According to r2SCAN+rVV10 shifted to the HSE06 gap, C20H24N2 (P-1) has an onset of direct absorption at 1 per μm of 3.58 eV, a calculated onset above band gap of 0.01 eV, an onset of direct absorption at 10 per μm of 5.16 eV, a direct absorption at 589 nm of 0.00 per μm and an efficiency of an ideal solar cell 0.5 μm thick by direct absorption of 0.8 %.
At the r2SCAN+rVV10 shifted to the HSE06 gap level, bismuth oxyiodate (BiO(IO3)) (Pca21) shows an onset of direct absorption at 1 per μm of 3.86 eV, a calculated onset above band gap of 0.32 eV, an onset of direct absorption at 10 per μm of 4.51 eV, a direct absorption at 589 nm of 0.00 per μm and an efficiency of an ideal solar cell 0.5 μm thick by direct absorption of 0.1 %.
According to r2SCAN shifted to the HSE06 gap, YBiWO6 (yttrium bismuth tungsten oxide) (P-31c) has an onset of direct absorption at 1 per μm of 3.33 eV, a calculated onset above band gap of 0.73 eV, an onset of direct absorption at 10 per μm of 3.78 eV, a direct absorption at 589 nm of 0.00 per μm and an efficiency of an ideal solar cell 0.5 μm thick by direct absorption of 1.5 %.
According to r2SCAN+rVV10 shifted to the HSE06 gap, ordered NaAlTe0.5S1.5 (C2) has an onset of direct absorption at 1 per μm of 4.30 eV, a calculated onset above band gap of 0.20 eV, an onset of direct absorption at 10 per μm of 4.85 eV, a direct absorption at 589 nm of 0.00 per μm and an efficiency of an ideal solar cell 0.5 μm thick by direct absorption of 0.0 %.
According to r2SCAN shifted to the HSE06 gap with spin–orbit coupling, AgMgIrF6 (silver magnesium iridium fluoride) (P-31c) has an onset of direct absorption at 1 per μm of 4.03 eV, a calculated onset above band gap of 0.31 eV, an onset of direct absorption at 10 per μm of 5.29 eV, a direct absorption at 589 nm of 0.00 per μm and an efficiency of an ideal solar cell 0.5 μm thick by direct absorption of 0.0 %.
According to r2SCAN+rVV10 shifted to the HSE06 gap, tellurium dioxide (TeO2) (P-1) has an onset of direct absorption at 1 per μm of 3.89 eV, a calculated onset above band gap of 0.13 eV, an onset of direct absorption at 10 per μm of 4.03 eV, a direct absorption at 589 nm of 0.00 per μm and an efficiency of an ideal solar cell 0.5 μm thick by direct absorption of 0.1 %.
At the r2SCAN+rVV10 shifted to the HSE06 gap level, C14H18BrNOS (P21) shows an onset of direct absorption at 1 per μm of 4.80 eV, a calculated onset above band gap of 0.12 eV, an onset of direct absorption at 10 per μm of 5.03 eV, a direct absorption at 589 nm of 0.00 per μm and an efficiency of an ideal solar cell 0.5 μm thick by direct absorption of 0.0 %.
According to r2SCAN+rVV10 shifted to the HSE06 gap, RbCu2SbBr6 (R-3) has an onset of direct absorption at 1 per μm of 3.19 eV, a calculated onset above band gap of 0.19 eV, an onset of direct absorption at 10 per μm of 3.37 eV, a direct absorption at 589 nm of 0.00 per μm and an efficiency of an ideal solar cell 0.5 μm thick by direct absorption of 2.6 %.